First-principles data

NbRu2Al in P4/mmm, (110) surface, 8.7 Å film | PBEsol | theoretical energy gap 0.0 eV
monoclinic AlNbO4 in C2/m | RPBE | theoretical energy gap 3.6 eV